Computed values

r2SCAN+rVV10 predicts that atomic N adsorbed on hydroxylated bixbyite In2O3(111), with 3.4 bridging OH per nm² (0.56 adsorbates per nm²) (remark: not checked against measurements; the gap nearly closes, so it's sensitive to the cell and method; a bond of the surface opens) has an adsorption energy (negative if bound) of -2.10 eV and an adsorption energy with respect to 1/2 N₂(g) of 2.70 eV. ωB97M-V//r2SCAN+rVV10 gives bis(N,N'-diisopropylacetamidinato)nickel adsorbed on hydroxylated α-Al2O3(0001), with 15.3 bridging OH per nm² (non-dissociative adsorption, θ = 0.73 nm⁻²) (remark: not checked against measurements) an adsorption energy (negative if bound) of -1.43 eV. RPBE//rev-vdW-DF2 predicts that AlClF₂/RuAl(100) (Al-terminated) (remark: the same calculation in rev-vdW-DF2 missed its lab check) has an adsorption energy E_ads (negative = bound) of -2.10 eV and a formation energy taking Al(s), HCl(g), HF(g) and H₂(g) as the reference states of -5.42 eV. r2SCAN+rVV10 predicts that O₃ adsorbed on bare hexagonal La₂O₃(0001) (non-dissociative adsorption, θ = 0.83 nm⁻²) has an adsorption energy (negative if bound) of -1.28 eV. rev-vdW-DF2//r2SCAN+rVV10 predicts that SiH₃Cl on bare TiO₂ anatase (101) (non-dissociative adsorption, θ = 0.86 nm⁻²) (remark: not checked against measurements; at best metastable, as a reacted form is lower in r2SCAN+rVV10) has an adsorption energy (negative if bound) of -0.46 eV. r2SCAN+rVV10 predicts that CF₄ on clean monoclinic HfO₂(1̄11) (non-dissociative adsorption, θ = 0.76 nm⁻²) (remark: not checked against measurements) has an adsorption energy (negative if bound) of -0.43 eV. r2SCAN+rVV10//rev-vdW-DF2 gives HCHO(ads) on Ru(0001) (remark: the same calculation in rev-vdW-DF2 missed its lab check) an adsorption energy E_ads (negative = bound) of -1.61 eV and an energy of formation from CH₄(g), H₂O(g) and H₂(g) of 1.00 eV. RPBE-D3//r2SCAN+rVV10 predicts that SiH2(NEt2)2 adsorbed on amorphous Si3N4 with 4.3 NH2 and 4.3 NH per nm² (non-dissociative adsorption, θ = 0.43 nm⁻²) (remark: not checked against measurements; one small patch, and a learned potential made the glass; the surface is metastable, as it has a lower form) has an adsorption energy (negative if bound) of -0.93 eV.